DFT results

r²SCAN with HSE06 band edges gives a H interstitial defect in La₂MoO₆ (lanthanum molybdenum oxide) [I4₁/acd] a number of unpaired electrons per defect of charge +1 of 0.00, a number of unpaired electrons per defect of charge 0 of 1 and a number of unpaired electrons per defect of charge -1 of 0.00. r²SCAN with HSE06 band edges gives Ti at the Nb position in BaNb₂O₆ (barium niobium oxide) [Pbam] a number of unpaired electrons per defect of charge +2 of 1, a number of unpaired electrons per defect of charge +1 of 0.00 and a number of unpaired electrons per defect of charge -1 of 0.00. r²SCAN+rVV10 with HSE06 band edges gives Br at the Se position in olivine-type Ca₂SiSe₄ (Wyckoff 4c, x = 0.41, y = 0.25, z = 0.25) a number of unpaired electrons per defect of charge +1 of 0.00, a number of unpaired electrons per defect of charge 0 of 1 and a number of unpaired electrons per defect of charge -1 of 0.00. r²SCAN with HSE06 band edges gives Cr at the Nb position in R-Nb₂O₅ [C2/m] a number of unpaired electrons per defect of charge +1 of 0.00, a number of unpaired electrons per defect of charge 0 of 1, a number of unpaired electrons per defect of charge -1 of 2 and a number of unpaired electrons per defect of charge -2 of 3. r²SCAN+rVV10 with HSE06 band edges predicts that O at the Bi position in Sr₃BiN (strontium bismuth nitride) [Pm-3m] has a number of unpaired electrons per defect of charge +1 of 0.00 and a number of unpaired electrons per defect of charge 0 of 1. r²SCAN with HSE06 band edges gives a Pd interstitial defect in MgO (magnesium oxide) [Fm-3m] a number of unpaired electrons per defect of charge +3 of 1, a number of unpaired electrons per defect of charge +2 of 0.00, a number of unpaired electrons per defect of charge +1 of 1 and a number of unpaired electrons per defect of charge 0 of 0.00. r²SCAN+rVV10 with HSE06 band edges gives Te on Cd's site in MgCdTe2 [Pmc21] a number of unpaired electrons per defect of charge +2 of 0.00, a number of unpaired electrons per defect of charge +1 of 1, a number of unpaired electrons per defect of charge 0 of 0.00 and a number of unpaired electrons per defect of charge -2 of 0.00. r²SCAN with HSE06 band edges gives Al on Ge's site in CaGeO3 [P-1] (site 2i at 0.48 0.44 0.81) (remark: further charges may be stable) a number of unpaired electrons per defect of charge +2 of 1, a number of unpaired electrons per defect of charge 0 of 1 and a number of unpaired electrons per defect of charge -1 of 0.00.